DFT results

* GeBi2Te4 (space group R-3m), sheet, 2 layers: DFT-HSE06 electron affinity χ 4.16 eV
* L12 Au3Pt(111) slab, 4.7 Å slab: DFT-PBEsol average distance from each atom to its closest neighbor 2.801 Å, slab thickness between the outermost nuclei 2.498 Å, minimum interatomic distance 2.801 Å